Within HISS+SOC, ordered SnSe0.6Te0.4 [C2/m] (using the Pb5Se3Te2 cell parameters) is found to have a computed Eg of 0.19 eV.